Simulation summary

formula	symmetry	case	functional	remark	result
gallium monoarsenide (GaAs)	-	diffusion of interstitial Ar, net charge 0	RPA+ on r²SCAN's orbitals	-	migration barrier (in all three dimensions) 1.03 eV
TaCo3	R-3m, No. 166	(10-11)-oriented surface, 2 Co termination above 2 Co and Co	r²SCAN	-	work function 4.62 eV
antimony chloride oxide (SbOCl)	P21/c, No. 14	(001)-oriented surface, SbO termination above Cl, from the bulk band edges	r²SCAN	-	ionization energy 6.36 eV
Mn2Ge	P63/mmc, No. 194	neutral Ge vacancy defect, Ge-rich limit	r²SCAN	ends as Mn on Ge's site beside a vacancy of Mn	unrelaxed formation energy 1.96 eV; change of net moment 0.6 μB
tetragonal rutile tin(IV) oxide	-	tin–oxygen divacancy (Vac_Sn–Vac_O)	HSE	the host may rearrange around v_O–v_Sn(+1); v_O–v_Sn can rearrange into a lower defect; the host may rearrange around v_Sn(-1); v_Sn can rearrange into a lower defect	binding energy (positive if they attract) (v_O(+2) + v_Sn(-1) → v_O–v_Sn(+1)) 3.04 eV
ferroelectric lithium metaniobate	-	Ce at the Li position	r²SCAN with HSE06 band edges	further charges may be stable	zero phonon line (hole capture at charge +2) 3.17 eV; relaxation energy (hole capture at charge +2) 0.82 eV; mean phonon energy (hole capture at charge +2) 68 meV; lower bound on the Huang Rhys factor (hole capture at charge +2) 12.1; classical barrier to nonradiative capture (hole capture at charge +2) 1.68 eV; emission peak if radiative (hole capture at charge +2) 2.35 eV
cobalt phosphoselenide (CoPSe)	Pbca, No. 61	(100)-oriented surface, PSe termination above Co	r²SCAN	-	outer atoms move out from slab middle (Se) 0.06 Å; outer atoms move out from slab middle (P) -0.19 Å
lithium scandium oxide (LiScO2)	I41/amd, No. 141	C at the O position, under the most favorable growth conditions for the defect	r²SCAN with HSE06 band edges	-	formation energy with Fermi level at valence band top (charge +4) -6.90 eV; formation energy with Fermi level at valence band top (charge +3) -4.12 eV; formation energy with Fermi level at valence band top (charge +1) 1.13 eV; formation energy with Fermi level at valence band top (charge 0) 3.83 eV; formation energy with Fermi level at valence band top (charge -1) 7.03 eV; formation energy with Fermi level at valence band top (charge -2) 10.80 eV
Au3SbS3	R3c, No. 161	Sb vacancy defect	r²SCAN with HSE06 band edges	-	unpaired electrons (charge +1) 0.00; unpaired electrons (charge 0) 1; unpaired electrons (charge -1) 0.00; unpaired electrons (charge -2) 1; unpaired electrons (charge -3) 0.00
dipalladium silicide (Pd2Si)	P4/nmm, No. 129	(100)-oriented surface, Pd2Si termination above Pd2Si	r²SCAN	-	tensile surface stress averaged over directions 0.4 N/m
SrRhIrGa2	I-4m2	(001) surface, ending in half a plane of Sr over Ga	r²SCAN	-	work function 2.09 eV
Li7NbO6	R3, No. 146	interstitial Li	r²SCAN with HSE06 band edges	further charges may be stable; The perfect crystal gains by a distortion that a defect or a carrier set off in another calculation, so it is probably unstable at 0 K, and these numbers are for the undistorted form	unpaired electrons (charge +1) 0.00; unpaired electrons (charge 0) 1
Sr3AlAs3	Cmce	Co on Al's site, in the growth that favours it most	r²SCAN+rVV10 with HSE06 band edges	-	formation energy with Fermi level at valence band top (charge +3) 1.09 eV; formation energy with Fermi level at valence band top (charge +2) 0.50 eV; formation energy with Fermi level at valence band top (charge +1) 0.49 eV; formation energy with Fermi level at valence band top (charge 0) 0.66 eV; formation energy with Fermi level at valence band top (charge -1) 1.37 eV; formation energy with Fermi level at valence band top (charge -2) 3.04 eV
Sb2S1.5Se1.5	Pnma, No. 62	random solid solution	HSE	-	gaps to the conduction edge at other points (zone-boundary point k = (0.5, 0, 0)) 1.83 eV; gaps to the conduction edge at other points (near k = (0.04, 0.28, 0.01)) 1.91 eV
Y5ScN6	C2/m	neutral N vacancy, site 8j at 0.24 0.34 0.75, N-rich	r²SCAN	-	unrelaxed formation energy 3.89 eV
Laves phase U2Fe3Ge	P63/mmc	(10-11) surface, ending in half a plane of U over UFe and, on the other side, ending in half a plane of U over 2 Fe	r²SCAN	-	mean surface energy 1.80 J/m²; mean tensile surface stress averaged over directions 0.9 N/m
magnesium monoxide (MgO)	-	H–N complex (H_i–N_O)	PBE0	-	transition level above valence band (+1/0) 1.16 eV; transition level above valence band (0/-2) 6.67 eV
cubic scandium sesquioxide	Ia-3, No. 206	Mg–Mg complex (Mg_Sc–Mg_Sc)	HSE	the host may rearrange around Mg_Sc–Mg_Sc(+1); the host may rearrange around Mg_Sc(+1)	binding energy (positive if they attract) (Mg_Sc(0) + Mg_Sc(+1) → Mg_Sc–Mg_Sc(+1)) 1.15 eV
BaSm2PtO5	P4/mbm, No. 127	antisite Pt on the Ba sublattice	r²SCAN with HSE06 band edges	4f levels left out	transition level above valence band (+2/+1) 0.42 eV; transition level below conduction band (+2/+1) 3.48 eV; transition level above valence band (+1/0) 0.79 eV; transition level below conduction band (+1/0) 3.10 eV; transition level above valence band (0/-1) 1.11 eV; transition level below conduction band (0/-1) 2.78 eV
NiPtF2	R-3m, No. 166	-	r²SCAN+rVV10	-	calculated band gap with spin-orbit coupling 0.00 eV
Ca2MgZn5	Cmcm, No. 63	pair of Mg_Zn and Zn_Mg antisite defects, charge: 0	r²SCAN	-	energy to exchange two nearby atoms -0.53 eV
BaThBr6	Pmma	La on Ba's site	r²SCAN+rVV10 with HSE06 band edges	further charges may be stable; Its formation energy is below zero at every Fermi level, so either the crystal takes up this defect in bulk, or a competing phase that would limit it isn't listed	emission width at 300 K (hole capture at charge 0) 0.41 eV
InAlN2	Pna21	C on N's site, site 4a at 0.1 0.15 0.41	r²SCAN with HSE06 band edges	-	zero phonon line (hole capture at charge -1) 1.47 eV; relaxation energy (hole capture at charge -1) 0.41 eV; mean phonon energy (hole capture at charge -1) 56 meV; lower bound on the Huang Rhys factor (hole capture at charge -1) 7.3; classical barrier to nonradiative capture (hole capture at charge -1) 0.69 eV; emission peak if radiative (hole capture at charge -1) 1.06 eV
Ba2In2O5	Pmm2	(010) surface, ending in half a plane of InO over O, from the bulk band edges	r²SCAN	-	ionization energy 4.27 eV